GaN(101̄0) with one NH₂ on each top Ga and one H on each top N, with adsorbed BCl₃, undissociated, 1.01 molecules/nm² / ωB97M-V//r2SCAN+rVV10 (remark: not checked against measurements) / binding energy to the surface (negative if bound) -2.06 eV
Mo(CO)₆(ads) on NH-precovered Mo(321) with a NH areal density of 10.8 × 10^14 cm⁻², A = 1.67 nm² / rev-vdW-DF2 (remark: this method missed its lab check on clean surfaces) / ΔE_ads (negative for stable adsorption) -0.45 eV
Sn(NMe2)4 adsorbed on hydroxylated monoclinic HfO2(001), with 7.6 bridging OH per nm², undissociated, 0.95 molecules/nm² / rev-vdW-DF2//r2SCAN+rVV10 (remark: not checked against measurements; at best metastable, as a reacted form is lower in r2SCAN+rVV10) / binding energy to the surface (negative if bound) -1.67 eV
H2 adsorbed on Ir(211) precovered with 2.2 (EtCp) per nm², 1.82 nm² cell / rev-vdW-DF2 (remark: this method missed its lab check on clean surfaces) / ΔE_ads (negative for stable adsorption) -0.07 eV